First-principles data

Ge1 Li2 Ra1 Te4 (space group I4̄2m, no. 121); HSE; theoretical band-gap energy 1.08 eV
α-lithium nitridovanadate; WC; theoretical width of the largest electronic gap close to EF 2.291 eV; theoretical energy gap between occupied and unoccupied states 2.291 eV
Co1 Cu2 Ni1 (space group P2/m, no. 10); MACE-MPA-0 (machine-learned potential); ΔHf 0.08 eV atom⁻¹
MgAu6 (space group P4/mmm), neutral Mg vacancy, 28-atom cell; r²SCAN; DOS near EF (about ±0.4 eV) 0.253 states/eV per atom